Simulation summary

Calculations on a Pt-for-Pd substitution in UPd₂Si₂ [#69] (site fraction 1/12) with BEEF-vdW yield a near-Fermi-level density of states (DOS, window half-width ≈ 0.4 eV) of 1.330 states/eV per atom, a total magnetic moment per cell of 0.000 μ_B and a largest single-site spin moment (m$_{max}$) of 2.153 μ_B.
With MS1, we obtain for the (010) face of Cd$_3$Hg$_2$S$_2$Te$_3$ [Cm] (8.8 Å film) an ionization potential (IP) of 5.5 eV.
Calculations on a Cd-for-Zn substitution in CsZn₄P₃ [#123] (site fraction 1/16) with GW (G₀W₀@HSE06) yield a calculated max. energy gap near E$_F$ of 1.157 eV and a calculated ε(lowest unoccupied) − ε(highest occupied) of 1.157 eV.
With r2SCAN+D3(BJ), we obtain for a two-dimensional crystal of InGa$_5$Te$_4$S$_2$ [Cm] (3 layers) (remark: doubtful) an EA of 4.1 eV.
With HISS+SOC, we obtain for the (001) face of In$_2$HfO$_5$ (indium hafnium oxide) [Cmcm] (16.1 Å film) an ionization potential (IP) of 7.4 eV.
Calculations on Cs$_4$KCuO$_2$Te [P4/mmm] with HSE yield a cell parameter a of 6.047 Å, a length of lattice vector c of 8.977 Å, a D$_{calc}$ of 4.015 g/cm^3, an average nearest-neighbor distance of 2.680 Å and a mean interatomic distance between tellurium and its 12 nearest neighbouring atoms of 4.006 Å.
Calculations on the neutral O vacancy (site 1 of 2) in Zr$_4$O (zirconium oxide) [R$\bar{3}$] (30-atom cell, Zr-rich) with HSE (remark: doubtful: it includes the strain energy of another functional's geometry) yield a ΔE$_f$ of -0.1 eV.
With TASK, we obtain for the (100) face of SrCaSb (strontium calcium antimonide) [I4/mmm] (12.1 Å film) (remark: doubtful: a missing or small moment may come from starting with too little spin, or none) a calculated bandgap of 0.0 eV.